monoclinic ZrO2, defect pair of a Mg dopant on a Zr site and a N dopant on an O site, q = 0, 3-coordinate O site, point group C1 / HSE06 at r²SCAN's lattice / bond length N-O (at the defect): 1.357 Å
ferroelectric orthorhombic HfO2, defect pair of a N dopant on an O site and a Ti dopant on a Hf site, q = +1, 3-coordinate O site, point group C1 / RPBE at r²SCAN's lattice / bond length N-O (at the defect): 1.520 Å